Calculated properties

compound, symmetry, functional, result
Gd1 Sb2, #64, r2SCAN+rVV10, shear elastic modulus 36 GPa; modulus of elasticity in tension 90 GPa
Mg2 Pd1 Sr1(041) slab, #63, r2SCAN, surface energy 0.7 J m-2
LiNbO3-type PbZnO3(11-20) slab, -, r2SCAN+rVV10, ionization potential 6.9 eV
Cd1 Mg2 Pd4 Tl1, #55, r2SCAN, shear elastic modulus 33 GPa; modulus of elasticity in tension 89 GPa